Computed values

InGaAlAsSb2 (Cm)
functional: revPBE
remark: doubtful: it includes the strain energy of another functional's geometry
ΔH_mix relative to Ga2AlAsSb2 (Cm) and In2AlAsSb2 (Cm): -4.812 meV/atom